Simulation summary

Calculations on an O atom (neighbours Ga at 1.81 Å (which has 4 O), Zn at 2.01 Å (4 O), In at 2.13 Å (5 O); 2.88 Å from the defect) at an O vacancy (charge 0; the missing O was bonded to 1 In and 2 Ga; nearest metals Ga at 1.5 Å, Ga at 1.7 Å, In at 2.4 Å, In at 3.2 Å and Ga at 3.6 Å) in amorphous InGaZnO₄ quenched at 3 K/ps with HSE06 ΔSCF on r²SCAN geometries (remark: not checked against measurements; a learned potential made the glass) yield an O 1s XPS binding energy shift vs. the mean over O atoms in the defect-free film of -0.11 eV.